Simulation summary

1. parallel two-layer stack with PtS2 (AbC) below and MgCl2 (AbC) above, stacking written from the bottom layer up, anion sites capitalized, lattice mismatch fully accommodated by strain: optB86b-vdW (remark: not checked against measurements) valence band edge referenced to the upper vacuum level -6.279 eV, E_CBM − E_vac (top side) -4.548 eV
2. amorphous In-Ga-Zn oxide (In:Ga:Zn = 3:1:1), Zn atom (bonded to 4 O; 3.99 Å from the defect) at an O vacancy (charge +2; the missing O was bonded to 1 In and 2 Ga; nearest metals Ga at 2.1 Å, Ga at 2.2 Å, In at 2.8 Å, In at 3.4 Å and In at 3.5 Å): r2SCAN (remark: such values missed their lab check; a learned potential made the glass) C_Q(⁶⁷Zn) -11.1 MHz, electric field gradient asymmetry parameter 0.64
3. a free-standing (101) film of 6 cation layers cut from rutile (P42/mnm) GeO2, 2×1 cell, with 2 × (O replaced by 2 F) on each face per 46 Å² cell: r2SCAN+rVV10 (remark: not checked against measurements) relative change in interlayer spacing from the bulk value for cation layers 1 and 2 (layer 1 at the surface, mean of the two faces) -1.2 %, relative change in interlayer spacing from the bulk value for cation layers 2 and 3 (layer 1 at the surface, mean of the two faces) 0.3 %, relative change in interlayer spacing from the bulk value for cation layers 3 and 4 (layer 1 at the surface, mean of the two faces) -0.1 %
4. reaction MoO2Br2* + B* → MoO2Br* + BBr* on Mo(110) precovered with 23.2 B per nm², A = 1.12 nm²: RPBE//rev-vdW-DF2 (remark: a ligand has nearly left the adsorbed molecule) E_act vs. separately adsorbed reactants 0.97 eV
5. GaN (10-10) surface, no adsorbates, etch step *GaCl + Cl2(g) → *GaCl-Cl + Cl (on 1 N), where Cl is shared with Ga (Cl2 splitting its Cl-Cl bond; once the site has reacted with 1 Cl2), cell area 0.99 nm²: r2SCAN+rVV10 (remark: not checked against measurements; other bonds change too; the product is barely a minimum; the product isn't quite the equation's) reaction energy referenced to the separated reactants -2.41 eV
6. wurtzite AlN, C dopant on a N site neighboring a C dopant on a N site, charge +1, spin 1/2, about Cs symmetry, nucleus: C with 1 C at 1.61 Å and 4 Al at 1.87 to 2.30 Å, part of the defect and with the most spin, mean of 2 alike: r2SCAN on HSE06 geometries (remark: this charge is never the stable one) Voronoi atomic spin population ρ 0.316 electrons
7. GaAlAs2 (space group P-4m2) in which Se replaces 3.12% of the As atoms (6.8×10²⁰ cm⁻³), chemically ordered alloy, periodic neutral impurities, r2SCAN lattice of the undoped host, spin-orbit coupling neglected: TASK on r2SCAN geometries (remark: the same calculation in HSE06 missed its lab check; the sampled k-points may miss some valleys) optical effective mass for the same electron doping modelled by a uniform neutralising background instead of dopants 0.337 m_e, unscreened Drude plasma energy with the dopants replaced by jellium at the same free-electron density 1.67 eV
8. a-InGaZnO (In:Ga:Zn = 1:3:2), O atom (bonded to 1 In and 3 Zn at 1.94 to 2.17 Å), no defects, quench #8: LAK on r2SCAN geometries (remark: such values missed their lab check; a learned potential made the glass) ¹⁷O quadrupolar coupling constant C_Q -2.49 MHz
9. a single Mn adatom on bare wurtzite ZnO(10-10): transition-state theory on HSE06//r2SCAN+rVV10 with r2SCAN+rVV10's prefactor (remark: the same calculation in r2SCAN+rVV10 missed its lab check on barriers; the adatom is metastable, as it's lower once it enters or rearranges the surface) hopping rate per path in the easiest direction at 25 °C 2e+11 s⁻¹
10. Ta5N6 (P6_3/mcm), carbon trapped by the tantalum vacancy, the lowest of the inequivalent Ta sites, C next to 1 N, host N/Ta displaced off the lattice sites: r2SCAN (remark: the real crystal is probably full of vacancies, unlike this ideal one) C Bader charge -0.73 e, carbon atomic volume V from Bader partitioning 8.4 Å³
11. reaction AlH(Cp)* → Al(Cp)* + H* on Al/Cu-terminated η2-CuAl(001) (axes b < c < a): optB88-vdW//rev-vdW-DF2 (remark: this method puts whole depositions too far uphill) ΔrE for separately adsorbed species 0.33 eV
12. H-terminated Si(110) (apart from the reaction site), band of the Si-H stretch of SiH bonded to Ge (one mode per cell) at the reacting site after the step SiH2Cl* → SiH* + HCl(g) (at two bonded surface atoms (Ge-SiH2Cl and Ge-H)), simulation cell of 1.3 nm²: r2SCAN+rVV10 (remark: not checked against measurements; the product may have lower forms) out-of-plane IR intensity per cell 6.7 km/mol